Relaxed structures from a DFT study of interstitial B at the 90° Shockley partial in C (Fd-3m)

They can include metastable forms and reference structures, such as a clean host or a free molecule. Learned potentials proposed many of the starting structures, and made any amorphous part.

The defect in the dipole's cell (BC576, charge -2, net moment 1 μB), relaxed in r2SCAN:
577
Lattice="12.3639 -12.4029 0.0097 13.8274 12.4029 -0.0127 0 0 10.0687" pbc="T T T"
C 12.928 -10.568 0.018
C 14.338 -10.04 0.017
C 9.93 -8.506 0.011
C 14.278 -8.498 0.011
C 11.371 -7.986 0.011
C 15.699 -7.968 0.006
C 6.939 -6.446 0.01
C 11.342 -6.438 0.009
C 12.792 -5.931 0.008
C 12.805 -4.393 0.007
C 14.255 -3.895 0.004
C 5.401 -3.849 0.003
C 9.895 -3.837 0.005
C 14.315 -2.37 0.004
C 9.954 -2.285 0.008
C 15.764 -1.857 0.001
C 2.356 -1.817 0.016
C 11.466 -1.791 0.007
C 15.852 -0.386 0.006
C 24.06 -0.268 -0.002
C 2.195 -0.249 0.035
C 11.617 -0.245 0.018
C 0.707 0.265 0.02
C 4.979 0.315 0.046
C 13.101 0.25 0.008
C 17.923 1.687 0.008
C 13.26 1.795 0.008
C 22.398 1.808 0.002
C 4.834 1.89 0.005
C 8.997 1.931 0.015
C 14.768 2.287 0.008
C 19.394 2.275 0.022
C 23.829 2.347 0
C 10.431 2.378 0.004
C 14.835 3.838 0.006
C 19.334 3.832 0.013
C 10.488 3.904 -0.001
C 16.327 4.335 0.008
C 11.937 4.396 0
C 20.797 4.386 0.004
C 11.954 5.93 -0.002
C 16.33 5.904 0.003
C 13.402 6.438 -0.002
C 17.798 6.435 0.004
C 13.378 7.984 -0.004
C 17.769 8.004 -0.001
C 10.482 8.489 -0.009
C 14.818 8.502 -0.002
C 14.751 10.051 -0.001
C 11.833 10.562 -0.009
C 8.77 0.449 0.172
C 7.271 0.459 0.841
C 6.946 1.945 1.136
C 17.835 -6.446 1.247
C 20.712 -3.961 1.249
C 7.662 -3.809 1.234
C 20.679 -2.463 1.228
C 7.671 -2.23 1.203
C 9.257 -1.738 1.249
C 15.26 0.192 1.232
C 15.473 1.736 1.246
C 17.057 2.206 1.245
C 8.327 2.477 1.245
C 5.481 4.455 1.226
C 10.763 -10.574 1.275
C 12.184 -10.048 1.275
C 12.115 -8.502 1.271
C 16.425 -8.475 1.258
C 9.18 -7.989 1.273
C 13.546 -7.985 1.269
C 9.148 -6.429 1.267
C 13.521 -6.447 1.267
C 19.279 -5.959 1.252
C 6.19 -5.933 1.27
C 10.61 -5.914 1.269
C 14.96 -5.938 1.264
C 19.275 -4.462 1.253
C 10.617 -4.36 1.268
C 14.97 -4.413 1.262
C 6.171 -4.346 1.26
C 12.093 -3.863 1.268
C 16.41 -3.923 1.258
C 16.447 -2.402 1.251
C 3.127 -2.325 1.275
C 12.157 -2.318 1.271
C 17.873 -1.972 1.255
C 22.057 -1.867 1.256
C 4.586 -1.763 1.283
C 13.637 -1.822 1.266
C 13.761 -0.273 1.276
C 21.924 -0.289 1.267
C 4.435 -0.201 1.343
C 9.509 -0.188 1.311
C 20.495 0.221 1.269
C 2.892 0.29 1.305
C 10.964 0.281 1.284
C 24.741 0.258 1.261
C 20.195 1.745 1.301
C 11.102 1.831 1.267
C 2.715 1.852 1.269
C 12.571 2.324 1.264
C 21.63 2.325 1.276
C 4.102 2.4 1.258
C 17.071 3.794 1.253
C 12.643 3.868 1.26
C 21.556 3.875 1.265
C 8.347 3.962 1.251
C 18.566 4.325 1.268
C 9.786 4.431 1.255
C 14.115 4.367 1.258
C 9.796 5.944 1.253
C 14.13 5.917 1.257
C 18.548 5.916 1.263
C 11.232 6.45 1.253
C 15.593 6.429 1.257
C 11.212 7.983 1.251
C 15.566 7.987 1.256
C 12.64 8.5 1.252
C 17.02 8.522 1.257
C 12.577 10.045 1.25
C 13.994 10.57 1.254
C 13.853 12.141 1.258
C 18.155 -0.509 1.37
C 19.574 -0.534 2.112
C 7.367 -0.157 2.315
C 19.943 -1.981 2.432
C 6.207 2.47 2.432
C 12.933 -10.567 2.534
C 14.341 -10.037 2.535
C 9.933 -8.504 2.534
C 14.28 -8.498 2.528
C 11.375 -7.984 2.531
C 15.701 -7.974 2.523
C 6.931 -6.455 2.53
C 15.681 -6.452 2.521
C 11.346 -6.435 2.528
C 8.401 -5.912 2.523
C 12.798 -5.927 2.526
C 17.115 -5.949 2.513
C 12.811 -4.384 2.526
C 17.118 -4.446 2.516
C 8.396 -4.333 2.513
C 18.555 -3.981 2.52
C 14.27 -3.884 2.523
C 5.432 -3.819 2.523
C 9.888 -3.832 2.527
C 18.554 -2.51 2.509
C 22.797 -2.373 2.51
C 9.936 -2.276 2.532
C 14.331 -2.345 2.523
C 5.387 -2.221 2.515
C 15.79 -1.859 2.516
C 2.348 -1.819 2.528
C 11.457 -1.788 2.534
C 7.016 -1.697 2.45
C 15.913 -0.312 2.5
C 24.071 -0.269 2.523
C 2.19 -0.248 2.539
C 17.37 0.135 2.499
C 22.59 0.241 2.515
C 0.714 0.265 2.526
C 13.09 0.251 2.537
C 17.697 1.682 2.524
C 13.258 1.796 2.521
C 22.403 1.811 2.53
C 4.81 1.94 2.524
C 8.966 1.88 2.513
C 14.765 2.29 2.509
C 23.834 2.348 2.526
C 10.417 2.356 2.521
C 14.833 3.84 2.513
C 19.307 3.795 2.537
C 10.479 3.895 2.515
C 6.203 3.965 2.467
C 16.326 4.337 2.511
C 11.933 4.39 2.515
C 20.788 4.367 2.526
C 7.633 4.457 2.501
C 11.951 5.927 2.512
C 16.332 5.908 2.512
C 7.635 5.957 2.508
C 13.4 6.436 2.513
C 17.804 6.44 2.516
C 9.075 6.452 2.511
C 9.062 7.966 2.508
C 13.377 7.981 2.511
C 17.779 8.02 2.513
C 10.484 8.491 2.507
C 14.816 8.5 2.512
C 14.748 10.049 2.512
C 11.838 10.562 2.507
C 11.604 -0.243 2.552
C 8.818 0.319 2.552
C 19.364 2.184 2.56
C 5.029 0.444 2.697
C 19.351 -0.147 3.441
C 6.519 0.454 3.375
C 6.85 1.933 3.668
C 5.485 4.453 3.747
C 10.767 -10.578 3.796
C 12.187 -10.049 3.795
C 12.117 -8.502 3.791
C 16.425 -8.468 3.786
C 9.178 -7.989 3.793
C 13.548 -7.984 3.788
C 9.146 -6.431 3.785
C 13.523 -6.444 3.785
C 17.841 -6.442 3.768
C 6.184 -5.937 3.785
C 10.61 -5.915 3.786
C 14.964 -5.935 3.782
C 19.283 -5.948 3.777
C 10.619 -4.361 3.784
C 14.976 -4.407 3.782
C 19.281 -4.445 3.78
C 6.169 -4.35 3.779
C 12.097 -3.861 3.784
C 16.42 -3.917 3.779
C 20.704 -3.922 3.774
C 7.656 -3.812 3.77
C 16.465 -2.398 3.781
C 20.683 -2.386 3.768
C 3.117 -2.334 3.78
C 12.163 -2.317 3.786
C 7.662 -2.228 3.752
C 17.896 -1.945 3.783
C 22.073 -1.866 3.762
C 4.554 -1.764 3.778
C 13.647 -1.816 3.783
C 9.217 -1.739 3.81
C 17.994 -0.427 3.773
C 13.78 -0.269 3.785
C 21.937 -0.301 3.762
C 4.287 -0.194 3.84
C 15.261 0.224 3.773
C 2.843 0.284 3.808
C 10.912 0.288 3.82
C 24.763 0.253 3.775
C 11.092 1.833 3.786
C 15.445 1.769 3.774
C 2.712 1.856 3.787
C 12.568 2.324 3.779
C 16.983 2.261 3.769
C 21.633 2.332 3.809
C 4.103 2.416 3.785
C 8.292 2.396 3.754
C 17.044 3.82 3.773
C 8.33 3.926 3.76
C 12.641 3.869 3.775
C 21.553 3.875 3.788
C 18.544 4.332 3.781
C 9.776 4.414 3.769
C 14.113 4.368 3.773
C 9.79 5.937 3.768
C 14.129 5.916 3.771
C 18.54 5.918 3.775
C 11.232 6.442 3.767
C 15.59 6.427 3.772
C 11.214 7.972 3.763
C 15.564 7.984 3.77
C 12.643 8.495 3.767
C 17.015 8.518 3.771
C 12.583 10.039 3.766
C 14.001 10.567 3.771
C 13.871 12.14 3.773
C 9.361 -0.192 3.858
C 20.19 1.777 3.892
C 20.496 0.255 4.151
C 6.426 -0.178 4.83
C 14.282 -8.494 5.047
C 11.372 -7.987 5.049
C 15.703 -7.964 5.041
C 6.925 -6.457 5.047
C 11.343 -6.436 5.045
C 15.687 -6.439 5.039
C 8.398 -5.919 5.039
C 12.798 -5.925 5.044
C 17.127 -5.933 5.031
C 12.812 -4.382 5.043
C 17.137 -4.415 5.036
C 8.399 -4.344 5.028
C 14.273 -3.88 5.041
C 18.586 -3.927 5.042
C 5.399 -3.849 5.037
C 9.893 -3.839 5.04
C 22.811 -2.408 5.023
C 5.339 -2.293 5.027
C 9.952 -2.286 5.043
C 14.335 -2.338 5.042
C 11.466 -1.791 5.043
C 15.799 -1.847 5.039
C 6.792 -1.723 4.962
C 15.93 -0.296 5.036
C 24.091 -0.282 5.024
C 17.422 0.18 5.024
C 22.641 0.198 5.004
C 13.104 0.254 5.043
C 17.674 1.729 5.022
C 13.255 1.801 5.04
C 4.835 1.89 5.04
C 8.997 1.931 5.049
C 14.751 2.302 5.038
C 23.829 2.338 5.049
C 6.208 2.45 4.964
C 10.431 2.379 5.037
C 14.825 3.848 5.036
C 19.273 3.821 5.05
C 10.488 3.906 5.032
C 6.199 3.955 4.996
C 16.313 4.35 5.035
C 7.633 4.445 5.015
C 11.937 4.396 5.033
C 20.769 4.362 5.042
C 7.636 5.948 5.019
C 11.955 5.93 5.03
C 16.324 5.91 5.033
C 9.074 6.448 5.023
C 13.402 6.437 5.031
C 17.793 6.436 5.034
C 9.063 7.965 5.026
C 13.379 7.98 5.029
C 17.767 8.004 5.03
C 10.491 8.475 5.017
C 14.819 8.5 5.031
C 14.753 10.048 5.032
C 11.847 10.548 5.02
C 12.935 -10.568 5.055
C 14.343 -10.038 5.053
C 9.925 -8.513 5.051
C 18.616 -2.397 5.053
C 20.064 -1.905 5.107
C 2.357 -1.818 5.05
C 2.199 -0.249 5.071
C 11.618 -0.245 5.053
C 0.718 0.263 5.057
C 4.979 0.315 5.08
C 22.395 1.779 5.054
C 19.27 2.25 5.071
C 8.769 0.449 5.206
C 20.434 -0.415 5.501
C 7.27 0.459 5.875
C 7.669 -2.231 6.237
C 21.907 -0.433 6.164
C 6.947 1.945 6.17
C 10.767 -10.581 6.309
C 12.187 -10.05 6.31
C 12.116 -8.502 6.306
C 16.427 -8.473 6.293
C 9.159 -8.018 6.306
C 13.549 -7.982 6.304
C 9.134 -6.443 6.3
C 13.525 -6.442 6.301
C 17.839 -6.443 6.282
C 19.282 -5.958 6.287
C 6.182 -5.933 6.303
C 10.604 -5.922 6.303
C 14.967 -5.929 6.297
C 19.283 -4.46 6.293
C 10.614 -4.363 6.301
C 14.982 -4.397 6.297
C 6.168 -4.345 6.293
C 20.714 -3.966 6.315
C 12.095 -3.862 6.302
C 16.431 -3.901 6.294
C 7.659 -3.81 6.268
C 20.71 -2.474 6.339
C 16.482 -2.366 6.296
C 3.126 -2.326 6.309
C 12.159 -2.315 6.304
C 17.929 -1.889 6.297
C 22.11 -1.938 6.29
C 4.586 -1.763 6.317
C 13.645 -1.814 6.302
C 9.255 -1.738 6.283
C 13.774 -0.268 6.305
C 18.047 -0.328 6.274
C 9.508 -0.188 6.344
C 15.263 0.228 6.304
C 24.749 0.248 6.29
C 2.893 0.289 6.341
C 10.962 0.282 6.317
C 11.102 1.832 6.302
C 15.445 1.773 6.301
C 2.717 1.852 6.304
C 21.557 2.228 6.306
C 12.571 2.327 6.302
C 16.981 2.27 6.302
C 4.103 2.401 6.293
C 8.327 2.477 6.278
C 17.039 3.827 6.3
C 21.507 3.828 6.297
C 12.642 3.87 6.296
C 8.348 3.961 6.285
C 18.536 4.346 6.306
C 9.786 4.43 6.287
C 14.113 4.369 6.298
C 5.482 4.456 6.26
C 9.797 5.943 6.286
C 14.129 5.917 6.294
C 18.536 5.924 6.296
C 11.235 6.446 6.288
C 15.591 6.429 6.294
C 11.216 7.974 6.286
C 15.565 7.987 6.292
C 12.643 8.494 6.287
C 17.019 8.522 6.292
C 12.583 10.035 6.285
C 13.998 10.565 6.289
C 13.858 12.138 6.293
C 4.436 -0.201 6.378
C 19.897 1.71 6.36
C 19.507 0.159 6.464
C 7.367 -0.157 7.349
C 17.118 -5.945 7.545
C 17.124 -4.436 7.549
C 8.395 -4.335 7.545
C 18.562 -3.97 7.544
C 5.387 -2.221 7.549
C 7.016 -1.697 7.484
C 24.046 -0.284 7.525
C 22.533 0.207 7.5
C 22.371 1.776 7.536
C 8.966 1.88 7.548
C 23.818 2.331 7.543
C 6.207 2.468 7.466
C 10.48 3.893 7.549
C 6.203 3.963 7.501
C 7.633 4.453 7.534
C 11.952 5.927 7.55
C 7.636 5.951 7.541
C 9.079 6.439 7.548
C 13.377 7.98 7.548
C 17.778 8.022 7.55
C 14.816 8.499 7.549
C 14.748 10.048 7.548
C 11.842 10.552 7.542
C 12.933 -10.568 7.568
C 14.341 -10.037 7.569
C 9.921 -8.518 7.56
C 14.28 -8.497 7.562
C 11.369 -7.991 7.561
C 15.702 -7.973 7.556
C 6.925 -6.456 7.56
C 11.342 -6.439 7.559
C 15.683 -6.449 7.554
C 8.396 -5.916 7.554
C 12.797 -5.927 7.558
C 12.811 -4.383 7.558
C 14.273 -3.88 7.556
C 5.431 -3.818 7.557
C 9.886 -3.833 7.559
C 18.575 -2.487 7.551
C 22.811 -2.395 7.558
C 9.935 -2.276 7.564
C 14.335 -2.339 7.557
C 19.966 -1.954 7.609
C 2.348 -1.82 7.564
C 11.456 -1.788 7.566
C 15.799 -1.844 7.557
C 15.93 -0.297 7.569
C 2.188 -0.249 7.576
C 11.605 -0.243 7.58
C 17.398 0.176 7.55
C 0.71 0.263 7.562
C 8.817 0.319 7.586
C 13.093 0.253 7.571
C 17.672 1.725 7.58
C 13.259 1.798 7.565
C 4.81 1.939 7.558
C 14.765 2.293 7.571
C 19.273 2.259 7.6
C 10.417 2.355 7.556
C 14.831 3.843 7.562
C 19.275 3.825 7.576
C 16.322 4.342 7.565
C 11.934 4.39 7.553
C 20.77 4.362 7.556
C 16.329 5.911 7.558
C 13.401 6.435 7.551
C 17.801 6.445 7.555
C 9.069 7.944 7.554
C 10.49 8.477 7.55
C 5.029 0.443 7.732
C 19.655 -0.464 7.83
C 6.519 0.453 8.41
C 18.184 -0.476 8.645
C 6.85 1.932 8.702
C 10.754 -10.58 8.819
C 12.18 -10.052 8.823
C 12.113 -8.505 8.821
C 16.423 -8.47 8.819
C 9.176 -7.993 8.818
C 13.545 -7.986 8.819
C 9.146 -6.432 8.814
C 13.521 -6.447 8.817
C 17.838 -6.447 8.8
C 19.28 -5.956 8.806
C 6.187 -5.933 8.819
C 10.608 -5.917 8.816
C 14.962 -5.936 8.813
C 19.276 -4.458 8.809
C 10.617 -4.363 8.815
C 14.973 -4.408 8.813
C 6.17 -4.348 8.813
C 20.711 -3.956 8.816
C 12.094 -3.864 8.816
C 16.416 -3.914 8.808
C 7.657 -3.81 8.803
C 16.458 -2.387 8.813
C 20.677 -2.448 8.831
C 3.116 -2.334 8.816
C 12.16 -2.319 8.817
C 7.662 -2.227 8.785
C 17.896 -1.947 8.794
C 22.058 -1.869 8.806
C 4.554 -1.764 8.813
C 13.641 -1.82 8.816
C 9.217 -1.738 8.843
C 13.774 -0.27 8.813
C 21.922 -0.292 8.779
C 15.272 0.198 8.847
C 20.499 0.229 8.786
C 2.841 0.283 8.842
C 24.727 0.254 8.802
C 15.471 1.743 8.841
C 11.093 1.832 8.822
C 20.177 1.763 8.812
C 2.71 1.855 8.821
C 17.033 2.223 8.849
C 12.569 2.323 8.819
C 21.618 2.322 8.804
C 4.101 2.415 8.819
C 8.292 2.395 8.789
C 17.061 3.806 8.833
C 8.33 3.924 8.794
C 12.642 3.868 8.814
C 21.551 3.872 8.809
C 18.553 4.346 8.829
C 5.483 4.45 8.78
C 9.778 4.409 8.804
C 14.114 4.367 8.816
C 9.792 5.928 8.804
C 14.13 5.916 8.811
C 18.541 5.923 8.816
C 11.232 6.441 8.808
C 15.591 6.428 8.813
C 11.214 7.974 8.807
C 15.564 7.985 8.809
C 12.641 8.497 8.806
C 17.015 8.518 8.808
C 12.58 10.043 8.805
C 13.997 10.568 8.807
C 13.854 12.139 8.805
C 4.286 -0.194 8.875
C 9.362 -0.192 8.891
C 10.914 0.288 8.853
C 6.426 -0.178 9.864
C 6.793 -1.723 9.996
C 18.343 0.174 10.049
C 6.208 2.449 9.999
C 6.198 3.953 10.03
C 7.631 4.444 10.049
C 15.68 -6.447 10.072
C 8.406 -5.911 10.072
C 17.116 -5.944 10.062
C 17.12 -4.437 10.065
C 8.403 -4.341 10.061
C 18.558 -3.96 10.064
C 18.571 -2.464 10.062
C 22.791 -2.371 10.067
C 5.34 -2.293 10.062
C 19.966 -1.94 10.064
B 19.881 -0.295 10.054
C 22.592 0.239 10.058
C 7.635 5.946 10.053
C 9.077 6.438 10.059
C 9.065 7.946 10.058
